According to DFT (LDA), the (010) face of GaAl3N4 in Cm, No. 8 (film 7.8 angstroms in thickness) has a conduction band minimum below the vacuum level of 3.48 eV.

At the DFT (PBEsol) level, the (010) face of SnS in Pnma, No. 62 (film 6.0 angstroms in thickness) shows a conduction band minimum below the vacuum level of 4.27 eV. As measured, SnS (Pnma) has an electron affinity of 3.65 eV (single crystal, 300 K, XPS and IPES).

At the DFT (PBE) level, the (010) face of Si3Ge2Sn in Imm2, No. 44 (hydrogen-terminated film, 4.0 Å thick) shows a conduction band minimum below the vacuum level of 3.06 eV.

At the PBE+D3(BJ) level, the (101) surface of Bi2O2S in I4/mmm (10.9 Å film) shows a conduction band minimum below the vacuum level of 3.01 eV.

According to DFT (PBE), the (11-20) surface of HgZnTe2 in R3m (4.4 Å film) has a conduction band minimum below the vacuum level of 3.30 eV.

According to DFT (PBE), the (010) surface of HfSiO4 in Cmmm (9.8 Å film) has a conduction band minimum below the vacuum level of 5.92 eV.

At the DFT (PBE) level, the (11-20) face of Ga3Al2As5 in R3m, No. 160 (film 8.1 angstroms in thickness) shows a conduction band minimum below the vacuum level of 4.02 eV.

At the vdW-DF-cx level, the (010) surface of monoclinic HfO2 in P21/c (10.3 Å film) shows a conduction band minimum below the vacuum level of 2.20 eV. In the lab, HfO2 (phase not stated) shows an electron affinity of 2.7 eV.

At the hybrid DFT (HSE06) level, a (001)-oriented film of SnGeO4 (thickness ≈ 8 Å, indexed as {101} in the underlying tetragonal cell, S substituted for the outermost O) shows a conduction band minimum below the vacuum level of 5.57 eV.

According to DFT (LDA), a sheet of TiPBr (remark: doubtful) has a conduction band minimum below the vacuum level of 4.23 eV.

At the DFT (PBE) level, a sheet of Ga3SbTe6 (remark: doubtful) shows a conduction band minimum below the vacuum level of 4.57 eV.

At the DFT (PBEsol) level, the (11-20) face of K4HgP2 in R-3m, No. 166 (film 8.4 angstroms in thickness) shows a conduction band minimum below the vacuum level of 2.40 eV.

At the DFT (PBEsol) level, a (001) film of PbSe (about 9 Å thick, with Sr for the outermost Pb) shows a conduction band minimum below the vacuum level of 2.96 eV.

According to DFT (r2SCAN), the (100) surface of Ca3H2I4 in I4/mmm (13.4 Å film) has a conduction band minimum below the vacuum level of 3.36 eV.

According to DFT (PBE), the (0001) face of low quartz (SiO2) (film 9.1 angstroms in thickness) has a conduction band minimum below the vacuum level of 4.55 eV. Experiment gives SiO2 (phase not stated) an electron affinity of 0.9 eV.

At the rSCAN level, the (100) face of tetragonal BaCu2S2 (film 3.9 angstroms in thickness) shows a conduction band minimum below the vacuum level of 1.64 eV.

According to HSE06@PBE, the (010) face of HfZrSe4 in P21/m, No. 11 (film 5.9 angstroms in thickness) has a conduction band minimum below the vacuum level of 3.85 eV.

At the DFT (r2SCAN) level, the (110) face of 3C-AlN (film 20.1 angstroms in thickness) shows a conduction band minimum below the vacuum level of 2.51 eV. As measured, AlN (wurtzite, P63mc) has an electron affinity of 1.9 eV (298 K).

According to DFT (PBE), the (100) surface of SnSiO4 in P-421m (6.8 Å film) has a conduction band minimum below the vacuum level of 5.69 eV.

At the PBEsol+D3(BJ) level, the (001) face of CsI3 in Pnma, No. 62 (film 15.7 angstroms in thickness) shows a conduction band minimum below the vacuum level of 4.18 eV.

According to DFT (PBEsol), the (110) face of AlSb (film 17.4 angstroms in thickness) has a conduction band minimum below the vacuum level of 4.27 eV. Experiment gives it an electron affinity of 3.65 eV (single crystal, (110) face, photoelectric threshold minus gap).

According to DFT (PBEsol), a nanosheet of SnPtSe4 in C2/m, No. 12 (2L) has a conduction band minimum below the vacuum level of 4.85 eV.

According to DFT (PBE), the (11-20) face of SrCd2Sb2 in P-3m1, No. 164 (film 4.8 angstroms in thickness) has a conduction band minimum below the vacuum level of 3.17 eV.

According to DFT (LDA), the (001) face of jervisite (NaScSi2O6) (film 10.3 angstroms in thickness) has a conduction band minimum below the vacuum level of 3.78 eV.

At the DFT (PBEsol) level, the (11-20) face of LaYS3 in P3m1, No. 156 (film 6.7 angstroms in thickness) shows a conduction band minimum below the vacuum level of 2.38 eV.

At the DFT (PBE) level, the (11-20) face of Ga2Al3As4Sb in R3m, No. 160 (film 4.1 angstroms in thickness) shows a conduction band minimum below the vacuum level of 3.68 eV.

According to DFT (LDA), a nanosheet of GeBi2Te4 in R-3m, No. 166 (2L) has a conduction band minimum below the vacuum level of 4.50 eV.

According to HSE06@PBE, a (110)-oriented film of CdS (ca. 15 Å thick) has a conduction band minimum below the vacuum level of 4.39 eV.

At the DFT (PBEsol) level, the (11-20) surface of Cd3Se2Te in P3m1 (4.4 Å film) shows a conduction band minimum below the vacuum level of 3.70 eV.

At the DFT (PBEsol) level, the (110) face of Mg4ZnO5 in I4/m, No. 87 (film 4.7 angstroms in thickness) shows a conduction band minimum below the vacuum level of 2.78 eV.

At the rVV10 level, a nanosheet of Sn2PtS3Se3 in Cm, No. 8 (1-layer) (remark: doubtful) shows a conduction band minimum below the vacuum level of 4.86 eV.

According to PBE+D3(BJ), the (11-20) face of K2Ge2CS in P3m1, No. 156 (film 7.0 angstroms in thickness) has a conduction band minimum below the vacuum level of 1.24 eV.